Simulation summary

According to transition-state theory on RPBE//r2SCAN+rVV10, the reaction Si3H8(g) + H* → SiH3* + Si2H6(g) (exchange with a surface group; the two bonds swap partners) at a surface Ge atom on H-passivated Ge(110) (1.36 nm² cell) (remark: not checked against measurements; a lower path may exist) has a log10 of the number of barrier crossings per second per free site from the gas at 1 Torr, 300 °C of -21.1, a log10 of the number of barrier crossings per second per free site from the gas at 1 Torr, 400 °C of -17.8 and a log10 of the number of barrier crossings per second per free site from the gas at 1 Torr, 500 °C of -15.3.
According to r2SCAN+rVV10, orthorhombic Pca2_1 Hf$_{0.5}$Zr$_{0.5}$O$_2$ with La and Ge on 12.5% and 6.25% of the cation sites and compensating V_O on 3.12% of the O sites (stress-free, one quasi-random Hf13Zr13La4Ge2O62 cell, lowest unconstrained path found for polarization reversal in 32 formula units) (remark: not checked against measurements) has a polarization switching barrier of 93.8 meV per formula unit.
According to r2SCAN+rVV10 on rev-vdW-DF2 geometries, an ordered monolayer of the amine C8H19N (R-NH2 → RNH2*, R = octyl) on clean TiN(100) surface (3.2 molecules per nm², 2 per cell) (remark: not checked against measurements) has a ΔE$_{rxn}$ per molecule (vs uncoated surface + gas, negative if favourable) of -1.61 eV and a work function of the bare surface of 2.79 eV.
According to RPBE, a lone Gd ad-atom on Ag(111) (remark: the same calculation in r2SCAN+rVV10 missed its lab check on barriers) has a minimum activation energy for surface diffusion by hopping of 0.009 eV.